Calculated properties

crystal & system & method & remark & conduction band edge at a fraction 0.53 of the path from Γ to K with respect to the vacuum level above the slab [eV] & fraction of the CBM state localized on layer 1 from the bottom [%] & fraction of the CBM state localized on layer 2 from the bottom [%] & fraction of the CBM state localized on layer 3 from the bottom [%] & fraction of the CBM state localized on layer 4 from the bottom [%] & fraction of the CBM state localized on layer 5 from the bottom [%] \\
\hline
a 5-layer stack of WSe2 in AbA BcB CaC AcA CbC stacking & sites lettered from the bottom, anions in capitals & r2SCAN+rVV10 & not checked against measurements & -3.892 & 18 & 31 & 29 & 18 & 4 \\